Simulation summary

We ran RPBE ΔSCF on r2SCAN+rVV10 geometries on an N atom (in H3N2; bonded to H and N, and to 2 Rh of the surface) of the adsorbed product of the step N2H4 → NHNH2* + H* (N2H4 dissociates at a bond to H) on bare Rh(111) (coverage 1.01 per nm²) (remark: the product may have lower forms) and found that its binding energy of the N 1s photoemission line (zero at the Fermi level, calibrated using one measured line) is 399.31 eV. We ran LAK on r2SCAN geometries on an In atom (bonded to 5 O; to 6 O without the defect; 2.77 Å from the defect) at interstitial H (charge +1; as a hydroxyl; nearest metals In at 2.7 Å, In at 2.8 Å, In at 2.8 Å, In at 3.0 Å and In at 3.0 Å) in amorphous indium-gallium oxide (3:1 In:Ga) (remark: such values missed their lab check, which had only other elements; a learned potential made the glass; includes a lasting rearrangement of the glass) and found that its indium-115 quadrupolar coupling C_Q is 146 MHz. We ran r2SCAN on an O atom (bonded to 3 In and 1 Zn; 2.78 Å from the defect) at an O vacancy (charge 0; the missing O was bonded to 2 In and 1 Ga; nearest metals In at 1.7 Å, In at 1.8 Å, Ga at 2.2 Å, In at 3.6 Å and Zn at 3.8 Å) in amorphous indium gallium zinc oxide with an atomic ratio of In:Ga:Zn = 10:1:1 (remark: not checked against measurements; a learned potential made the glass; it may ionize in a larger cell; with the core hole its sign may differ) and found that its initial-state ΔBE(O 1s) vs. the O mean in the defect-free film is 0.44 eV and its O 1s binding energy shift without final-state effects, relative to the same atom in the absence of the defect is 0.20 eV. We ran PBE0-D3(BJ)//ωB97X-D3(BJ) on gas-phase negative ion formation via e⁻ + CFI2 → CI2 + F⁻ (remark: not checked against measurements) and found that its reaction threshold energy from thermochemistry at 0 K is 1.21 eV.